Computed values

1. Cs2RbLiSn4 [Cmcm]: HSE06 theoretical smallest direct band-gap energy Eg,dir 1.42 eV
2. CoGeO3 [R3c]: r2SCAN+U theoretical smallest direct band-gap energy Eg,dir 1.96 eV
3. LiV2Br6 [P312]: r2SCAN+U theoretical smallest direct band-gap energy Eg,dir 0.44 eV
4. Sn3Br2Cl4 [Pnma]: HSE06 theoretical smallest direct band-gap energy Eg,dir 3.43 eV
5. KAuTe2 [P4/mbm]: HSEsol theoretical smallest direct band-gap energy Eg,dir 1.59 eV, theoretical Eg (with SOC) 1.02 eV, crystal density 6.19 g/cm3, energy relative to competing phases -5 meV/atom
6. Lu2HgF8 [Cm]: r2SCAN theoretical smallest direct band-gap energy Eg,dir 3.58 eV
7. Sm2O3 [P-3m1]: HSE06 (remark: 4f levels left out) theoretical smallest direct band-gap energy Eg,dir 5.90 eV [experimental value: Sm2O3 (cubic, Ia-3): band gap = 5.0 eV]
8. alpha-quartz GeO2 [P3121]: HSE06 theoretical smallest direct band-gap energy Eg,dir 5.53 eV [experimental value: band gap = 6.6 eV (hexagonal, quartz type)]
9. ordered CsAgBr0.5Cl2.5 [I4mm]: HSEsol theoretical smallest direct band-gap energy Eg,dir 0.40 eV, crystal density 4.29 g/cm3, energy relative to competing phases 8 meV/atom
10. La2SnS5 [Pbam]: r2SCAN theoretical smallest direct band-gap energy Eg,dir 0.31 eV
11. Cs3(N3)Te [Cm]: r2SCAN theoretical smallest direct band-gap energy Eg,dir 2.39 eV
12. KMnO4 [I41/a]: HSE06 theoretical smallest direct band-gap energy Eg,dir 3.24 eV